Calculated properties

CH₃CH₂CH on the silicon-terminated IrSi(011) surface, Miller index referred to axes b < a < c by optB88-vdW//rev-vdW-DF2 (remark: the same calculation in rev-vdW-DF2 missed its lab check) → formation energy (against CH4(g) and H2(g)) 1.84 eV
monoclinic hafnium oxide, Al-N pair (Al_Hf–N_O), charge -1, spin 1/2, on the O site with 3 Hf at a mean 2.08 Å, about C1 symmetry, nucleus: O with 3 Hf at 2.03 to 2.14 Å, 2.95 Å from the atom with the most spin by HSE06 hybrid DFT (remark: this charge is never the stable one) → net p spin on the atom (in its PAW sphere) 0.017 electrons